According to HSE06+D3, BaCu2O4 [Fmmm] has a theoretical minimum vertical gap between the valence and conduction bands of 3.06 eV, a theoretical band gap with SOC of 2.71 eV, a mass per unit volume of 5.17 g cm⁻³ and a signed distance to the hull of all other phases (positive above) of 28 meV per atom. According to HSE06, BaBe2S3 [Cmcm, no. 63] has a theoretical minimum vertical gap between the valence and conduction bands of 3.98 eV. When MnO2 (β, P42/mnm) is measured, the band gap is 0.26 eV. At the r²SCAN+U level, MnO2 [Pbcn, no. 60] shows a theoretical minimum vertical gap between the valence and conduction bands of 1.41 eV. According to HSE06, Ga5Al3O12 [Cm] has a theoretical minimum vertical gap between the valence and conduction bands of 4.86 eV, a theoretical band gap with SOC of 4.86 eV, a mass per unit volume of 5.15 g cm⁻³ and a signed distance to the hull of all other phases (positive above) of 4 meV per atom.